We ran HSE06 on the strontium lead oxide SrPbO2 [Pmc2_1] and found that its harmonic average of the effective mass of holes over crystal directions is 0.382 mₑ. We ran r²SCAN on S5 Sr6 Te1 [C2/m] and found that its harmonic average of the effective mass of holes over crystal directions is 0.564 mₑ. We ran r²SCAN on Be4 Mg1 S2 Se3 [R3m] and found that its harmonic average of the effective mass of holes over crystal directions is 0.524 mₑ. We ran r²SCAN on the strontium scandium niobium oxide Sr2ScNbO6 [Fm-3m] (remark: doubtful) and found that its harmonic average of the effective mass of holes over crystal directions is 1.303 mₑ. When Ag2 Hg1 S4 Si1 [I-42m] is calculated with r²SCAN, the harmonic average of the effective mass of holes over crystal directions is 0.936 mₑ. When BaSrAg2P2 [P-3m1] is calculated with TASK, the harmonic average of the effective mass of holes over crystal directions is 0.157 mₑ. When Sr2ZnPBi [P21/m] is calculated with optB88-vdW (remark: doubtful: the gap is so narrow that the bands may be inverted), the harmonic average of the effective mass of holes over crystal directions is 0.067 mₑ. When MgGa2As2O7 [R32] is calculated with r²SCAN, the harmonic average of the effective mass of holes over crystal directions is 2.437 mₑ. We ran AM05 on ScInY2N4 [C2/m] and found that its harmonic average of the effective mass of holes over crystal directions is 0.710 mₑ. We ran r2SCAN+rVV10 on Sr3As2P [P-62m] and found that its harmonic average of the effective mass of holes over crystal directions is 0.583 mₑ. We ran PBEsol on Ge5 S2 Se2 Te1 [R3m] and found that its harmonic average of the effective mass of holes over crystal directions is 0.204 mₑ, its G_H is 30.60 GPa, its modulus of elasticity (Hill average) is 76.01 GPa, its elastic modulus C11 is 117.6 GPa and its elastic modulus C12 is 27.32 GPa. When AsTeCl [P63mc] is calculated with PBEsol+D3(BJ), the harmonic average of the effective mass of holes over crystal directions is 0.670 mₑ. We ran HSE06 on the beryllium zinc cadmium telluride Be2ZnCd3Te6 [P1] and found that its harmonic average of the effective mass of holes over crystal directions is 0.272 mₑ and its ΔH_mix relative to BeCd2Te3 (Cc) and BeZn2Te3 (Cc) is 4.102 meV per atom. When Ge1 P3 Sb1 Si1 Zn2 [P1] is calculated with TASK, the harmonic average of the effective mass of holes over crystal directions is 0.233 mₑ. We ran OFR2 on the potassium thallium gallium selenide K2TlGaSe6 [Cm] (remark: doubtful: the gap is so narrow that the bands may be inverted) and found that its harmonic average of the effective mass of holes over crystal directions is 0.399 mₑ. We ran HISS on Bi1 Ga1 Se1 Te1 [Cm] (remark: doubtful) and found that its harmonic average of the effective mass of holes over crystal directions is 0.103 mₑ.